When alpha-cristobalite SiO2 is calculated with r²SCAN (remark: doubtful: it includes the strain energy of another functional's geometry), the E − E(P6222) is -1.84 meV per atom.
When rutile SnO2 (P42/mnm) is calculated with r²SCAN (remark: doubtful: it includes the strain energy of another functional's geometry), the E − E(P6222) is -492.2 meV per atom.